Simulation summary

LDA run on ordered W0.25Mo0.75S1.75Te0.25 (Pm, monoclinic), neutral Te self-interstitial, 24-atom cell, chemical potentials of the pure elements (remark: doubtful: it includes the strain energy of another functional's geometry) finished: energy of formation = 2.35 eV